Calculations on cubic SrHfO3 (Pm-3m) (at 8 GPa) with PET-MAD-S 1.6 (machine-learned potential) yield a cell volume per atom of 13 Å³/atom. Calculations on ordered Ga<sub>0.75</sub>Al<sub>0.25</sub>P<sub>0.75</sub>As<sub>0.25</sub> (Cm, No. 8) (-1.5% uniaxial strain along [010]) with MACE-MPA-0 (machine-learned potential) yield a cell volume per atom of 21 Å³/atom. With PBE+D3(BJ), we obtain for ordered W<sub>0.5</sub>Mo<sub>0.5</sub>S<sub>2</sub> (C2/m, No. 12) a cell volume per atom of 17 Å³/atom. Calculations on ordered Si<sub>0.5</sub>Ge<sub>0.25</sub>Sn<sub>0.25</sub> (R3m, No. 160) with rVV10 yield a cell volume per atom of 26 Å³/atom.